First-principles data

| Crystal | Space group | Case | Method | Remark | Result |
|---|---|---|---|---|---|
| NbMoAl10 | P312 | In substituting for Al (site 4 of 5), 1 in 30 | DFT (PBE) | - | unit cell dimension a 4.989 Å; unit cell dimension c 8.992 Å; ⟨dNN⟩ (dopant site, 12-fold coordination) 2.892 Å; relative change in mean atomic volume 1.576 % |
| TiRu2 | I4_1/amd | - | PET-MAD-S 1.6 (machine-learned potential) | - | arithmetic mean of the Voigt and Reuss shear moduli 43.97 GPa; aggregate Young's modulus Y (VRH) 123.2 GPa; elastic tensor component C11 223.6 GPa; elastic tensor component C12 200.1 GPa; elastic tensor component C13 197.5 GPa; elastic tensor component C33 232.3 GPa |
| Sb3GaSe4Te2 | Cm | - | r²SCAN+D3(BJ) | - | mean atomic volume 28 A^3/atom |
| PtPdGe2 | P21/m | (010) surface, 7.3 Å film | DFT-LDA | - | electronic density of states near the Fermi level (within about 0.2 eV) 0.392 states/eV per atom |
| Y2TeO6 | R-3 | (10-11) surface, 19.5 Å film | DFT (PBE) | doubtful: it includes the strain energy of another functional's geometry | surface energy σ 0.7 J m-2 |
| C15 TaCo2 | Fd-3m | - | RPBE | - | electronic density of states near the Fermi level (within about 0.4 eV) 1.440 states/eV per atom; spin polarisation of the electronic states near the Fermi level -13.97 %; maximum local spin moment 0.361 Bohr magnetons |
| TaNbSeSTe2 | P3m1 | - | r²SCAN+D3(BJ) | - | unit cell dimension a 3.534 Å; unit cell dimension c 26.66 Å |
| TiMoN2 | P-3m1 | (10-10) surface, film thickness 9.9 Å | DFT (PBEsol) | - | E_vac − EF 4.3 eV |
| PtCuO2 | Pmna | (110) surface, film thickness 4.9 Å | DFT (PBE) | - | E_vac − EF 5.1 eV |
| Ga2Al3P4As | Cm | (010) surface, film thickness 7.8 Å | DFT (PBE) | doubtful: it includes the strain energy of another functional's geometry | surface energy σ 0.8 J m-2 |
| Sn3S5Se | P3m1 | Sb on the S site (site 3 of 5), 5% Sb substitution | PBE+D3(BJ) | - | unit cell dimension a 3.705 Å; unit cell dimension c 17.65 Å; ⟨dNN⟩ (dopant site, 3-fold coordination) 2.978 Å; relative change in mean atomic volume 1.310 % |
| TiSi3C4 | P3m1 | - | DFT-LDA | - | effective mass of electrons 0.99 mₑ |
| WMoSe3Te | P3m1 | Ta on the W site, 1 of 4 replaced | PBE+rVV10L+U | - | calculated max. energy gap near EF 0.420 eV; calculated energy gap between occupied and unoccupied states 0.000 eV |
| ZrTaC2 | P4/mmm | - | r2SCAN meta-GGA | - | calculated band-gap energy 0.0 eV |
| ZrTiSi2 | Pmn2_1 | (100) surface, film thickness 9.3 Å | DFT (PBE) | - | E_vac − EF 3.7 eV |
| Cs2FI | R-3m | (11-20) surface, film thickness 9.6 Å | HSE06@PBE | - | EA 1.5 eV |